Calculated properties

Hg5Sn3Se8 in R-3m by sX-LDA => theoretical band gap E_g 0.00 eV
Al3PtY2 in R-3m by HSEsol => theoretical band gap E_g 0.00 eV
ZrSnNa2S4 in P2/m by M06-SX => theoretical band gap E_g 0.41 eV
Hf2SrCa2O7 in I4/mmm by DFT-PBEsol => theoretical band gap E_g 3.45 eV
CrCu3Te2Se2 in Cmm2 by optB88-vdW => theoretical band gap E_g 0.00 eV
Ga3In3Ba4Si2 in Imm2 by DFT-PBEsol => theoretical band gap E_g 0.00 eV
Ti3S2Te4 in P3m1, at 4 GPa by DFT (LDA) => theoretical band gap E_g 0.00 eV
Sn2CdPbSe4 in C2/m, (010) plane strained biaxially by -1.5% by DFT-HSE06 => theoretical band gap E_g 0.71 eV
Al3AgZr4 in I4/mmm by DFT (LDA) => theoretical band gap E_g 0.00 eV
In3Rh2Zr3 in P-62m by HSE12s => theoretical band gap E_g 0.00 eV
brownmillerite In2Sr2O5 in Ima2, (100) plane strained biaxially by +1.2% by DD-PBE0 => theoretical band gap E_g 3.11 eV
GaRu2P in P4/mmm, cell parameters taken from Ru2AlP by DFT-HSE06 => theoretical band gap E_g 0.00 eV
BaGa2Si2 in P-3m1 by HISS+SOC => theoretical band gap E_g 0.00 eV
Zn4Cs4AsP3 in Imm2 by DFT-HSE06 => theoretical band gap E_g 1.11 eV
Pb3ZnSTe2Se in Pm, +1.2% uniaxial strain along [001] by DFT-HSE06 => theoretical band gap E_g 1.23 eV
Cu5MoNbTi in P4/mmm by HSEsol => theoretical band gap E_g 0.00 eV